DFT results

When Ag2Cd [P6_3/mmc] is calculated with PBE, the ΔHf is 0.03 eV atom⁻¹.